Calculated properties

Y<sub>3</sub>AsTe<sub>2</sub> (P-3m1), +0.75% (0001) biaxial strain by HISS+SOC -> average volume per atom 28 Å³ per atom
Mg<sub>2</sub>Cd<sub>3</sub>Te<sub>5</sub> (I-4m2) by DFT (r2SCAN) -> elastic stiffness c33 49.39 GPa, elastic stiffness c44 19.41 GPa, ν<sub>VRH</sub> 0.342, polycrystalline longitudinal elastic wave velocity v<sub>l</sub> 3.437 km/s, transverse wave speed c<sub>T</sub> in a polycrystalline solid 1.683 km/s, elastic Debye temperature θ<sub>D</sub> 172.6 K
GaN (R3m), +1.6% biaxial strain in the (0001) plane, other dimensions held by DD-PBE0 -> computed smallest valence-to-conduction band gap at the same k-point 2.894 eV; vs experiment: unstrained GaN (P63mc): band gap = 3.4 eV (bulk)
HgGa<sub>4</sub>P<sub>4</sub>Se (R3m) by DFT (r2SCAN) -> lowest zone-center optical phonon frequency (negative if imaginary) 23.64 cm-1